{"formula": "NiCl2 adsorbed on Ni-terminated δ-Ni2Si(100) (axes b < a < c) precovered with 5.7 Cl per nm²", "case": "1.05 nm² cell", "xc": "rev-vdW-DF2", "remark": "this method missed its lab check on clean surfaces; an adsorbed state may be short-lived; it may split as it lands", "adsorption energy ΔE_ads (exothermic negative) [eV]": -3.30, "change in adsorption energy relative to the clean surface (positive = weaker binding) [eV]": 0.59}
{"formula": "Re_2/β-Si3N4(10-10) with surface NH2 and NH densities of 4.5 and 4.5 nm⁻², respectively", "case": "most stable structure located, not reacted with the substrate", "xc": "rev-vdW-DF2", "remark": "the same calculation in r2SCAN+rVV10 missed its lab check; may include a change of the surface itself", "binding energy per atom relative to isolated adatoms (positive = bound) [eV]": 2.49, "E_(N−1) + E_1 − E_N (adsorbed clusters and isolated adatom) [eV]": 4.98, "formation energy per atom relative to the bulk metal [eV]": 5.01, "binding energy per atom relative to free atoms (positive = bound) [eV]": 3.07}
{"formula": "a-InGaZnO (In:Ga:Zn = 1:3:2)", "case": "O atom (bonded to 1 In, 1 Ga and 1 Zn; 3.52 Å from the defect) at an O vacancy holding one H (charge +1; as H on metal; the missing O was bonded to 2 Ga and 1 Zn; nearest metals Ga at 1.8 Å, Ga at 1.9 Å, Zn at 2.2 Å, Ga at 2.9 Å and Zn at 3.4 Å)", "xc": "DFT-r2SCAN", "remark": "such values missed their lab check; a learned potential made the glass", "¹⁷O quadrupole coupling constant (C_Q) [MHz]": 4.85, "quadrupolar asymmetry": 0.35}
{"formula": "Ta(NtBu)(NEt2)3 adsorbed on Si(100)-(2×1), with one NH2 and one H on each dimer, and every NH2 on the same side of the row", "case": "coverage 0.42 per nm², intact", "xc": "HSE06-D3//r2SCAN+rVV10", "remark": "not checked against measurements", "adsorbate binding energy E_b (more negative = stronger binding) [eV]": -0.95}
{"formula": "RuSi", "sg": "Pm-3m", "case": "under a constant hydrostatic tension of 2 GPa", "xc": "DFT-r2SCAN", "a-axis lattice constant [Å]": 2.920, "experiment": "RuSi (CsCl type, Pm-3m) at ambient pressure: a = 2.909 Å"}
{"formula": "F-terminated amorphous SiO2 (4.1 F nm⁻²)", "case": "C atom (bonded to 2 H and 2 C; C-C 1.52 Å) of intact adsorbed BuPO3H2, surface coverage 0.69 nm⁻²", "xc": "HSE06 ΔSCF on r2SCAN+rVV10 geometries", "remark": "its lab check passed, but had no case like this; one small patch, and a learned potential made the glass; the surface is metastable, as it has a lower form", "C 1s core-level binding energy (CLBE, from the surface's pre-adsorption vacuum level, aligned to one measured peak) [eV]": 291.07}
{"formula": "interstitial hydrogen in amorphous indium–gallium–tin–zinc oxide, In:Ga:Sn:Zn = 2:1:1:2", "case": "E_F at the CBM, referenced to ½H2", "xc": "DFT-HSE06", "remark": "a learned potential made the glass; not checked against measurements", "σ_Ef at the most stable site, over samples, q = +1 [eV]": 0.20, "standard deviation across samples of the formation energy at the most stable site in charge state -1 (hydride only for charge -1) [eV]": 0.31}
{"formula": "free-standing (100) slab of polar orthorhombic (Pca21) HfO2 with 6 cation layers", "case": "polar c axis, 1×2 surface cell (51 Å²), unpassivated, 2 Sm_Hf + 1 V_O per cell, Sm in the surface cation layer", "xc": "one-shot HSE06 on r2SCAN+rVV10 orbitals and geometries", "remark": "the same calculation in r2SCAN+rVV10 missed its lab check; the doped film is only metastable; the doped film is only metastable with the dopants in the middle; includes a rearrangement of a face with the dopants in the middle", "segregation energy from the film center, negative if favorable [eV per Sm]": -0.728}
{"formula": "hexagonal NbB2 (niobium diboride)", "sg": "P6/mmm", "case": "migration of the Pd interstitial", "xc": "PBEsol on r2SCAN geometries", "remark": "not checked against measurements", "migration barrier within the (001) plane [eV]": 3.66, "E_m (3D), upper bound [eV]": 3.66, "formation energy of the highest transition state for Pd migration, referenced to bulk Pd [eV]": 10.56, "relative energy of the true interstitial configuration, referenced to the most stable configuration with the atom on a host site [eV]": 3.51, "direct interstitial hopping barrier (no intermediate substitutional configuration) [eV]": 0.15}
{"formula": "Si(CH3)2(a) → SiCH3(a) + CH3(a) on the platinum (111) surface", "xc": "harmonic transition-state theory on rev-vdW-DF2", "remark": "this method missed its lab check on barriers", "log₁₀ of the forward rate constant k_f (s⁻¹) at 200 °C": 8.1, "log₁₀ of the forward rate constant k_f (s⁻¹) at 300 °C": 8.7, "log₁₀ of the forward rate constant k_f (s⁻¹) at 400 °C": 9.2, "log₁₀(k_−1/s⁻¹), reverse step, per site with θ = 1 for each reacting adsorbate, T = 300 °C": 4.5}
{"formula": "W thermal ALD on W(110) with W(CH3)6 as the precursor and NH3 as the co-reactant", "case": "doses: 10 Pa for 2 s then 100 Pa for 10 s, with 5 s purges", "xc": "a mean-field microkinetic model on RPBE//rev-vdW-DF2 (worse than guessing on published processes)", "remark": "this model missed its lab check; the model has no sink for the precursor's carbon, so any that stays limits growth; saturation is unsure, as dense layers rebuild the surface; no growth of W; that may be false, as this functional puts deposition too far uphill", "net W GPC at 100 °C [atoms/nm²]": 0.00, "net W GPC at 200 °C [atoms/nm²]": 0.00, "net W GPC at 300 °C [atoms/nm²]": 0.00, "net W GPC at 400 °C [atoms/nm²]": 0.00}
{"formula": "C substituting for O near the a-Al2O3/a-InGa3Zn2O8 interface", "case": "at a depth of 5.9 Å in amorphous InGa3Zn2O8 from interface 1", "xc": "HISS", "remark": "one site in one model; shallow levels aren't counted; includes a wider rearrangement of the stack", "stable defect charge from VBM to CBM of amorphous InGa3Zn2O8 [e]": 6}
{"formula": "GB diffusion of Pd in the Σ5 (310)[001] symmetric tilt GB of fcc Rh", "xc": "RPBE", "remark": "the same calculation in r2SCAN missed its lab check; may depend on the cell's width", "E_m of the Pd interstitial/interstitialcy along [001] [eV]": 0.57, "E_m of the Pd interstitial/interstitialcy along [1-30] [eV]": 0.67}
{"formula": "bare Ni(111)", "case": "ordered monolayer of the phosphonic acid C8H19O3P (R-PO(OH)2 → RPO3* + H2, R = octyl)", "xc": "BEEF-vdW on rev-vdW-DF2 geometries", "remark": "this kind of calculation missed its lab check", "grafting density giving the lowest per-molecule energy (of 3.21, 3.85 and 4.81) [molecules/nm²]": 3.21}
{"formula": "H-transfer step from adsorbed RuO3(OH) to the Ru(10-11) surface, RuO3(OH)* → RuO4* + H*", "xc": "harmonic transition-state theory on rev-vdW-DF2", "remark": "this method missed its lab check on barriers; the barrier may be far too high, as the path may not begin at the reactant's lowest pose", "log₁₀(k_−1/s⁻¹), reverse step, per site with θ = 1 for each reacting adsorbate, T = 300 °C": 0.8}
{"formula": "anatase (titania)", "case": "substitutional Ni impurity at the Ti site, total spin moment of 1 μB in the +1 charge state and 0 μB in the 0 charge state", "xc": "r2SCAN + one-dimensional multiphonon theory with HSE06 coupling", "remark": "the same atoms are lower as another defect; other routes probably dominate; such values missed their lab check badly, and real capture can be far faster", "direct NMP electron capture cross section, 300 K, charge state +1 [cm²]": 2.4e-21}